Computed values

[DD-PBE0 on r²SCAN geometries] single Ru atom inserted into the a-Si:H network at 10 at.% H, in charge state +1, mean value across supercells (remark: not checked against measurements; a learned potential made the glass; a saddle is unconfirmed; a lower path may be missing; an electronic state is unsure; charge or spin leaves the guest in some cells): barrier to migrate 10 Å from its lowest site = 2.16 eV